Q: What does hybrid DFT (HSE06) give for V$_\text{In}$ in zinc-blende indium monophosphide (F$\bar{4}$3m, cubic) (charge -2, spin 1/2, about C3v symmetry, nucleus: P with 4 In at 2.56 to 2.58 Å, 4.08 Å from the atom with the most spin, mean of 3 alike) (remark: the isotropic part lacks core polarization)?
A: The principal ³¹P hyperfine value (smallest in size) is 20.1 MHz, the principal ³¹P hyperfine value (middle in size) is 20.7 MHz and the principal ³¹P hyperfine value (largest in size) is 64.4 MHz.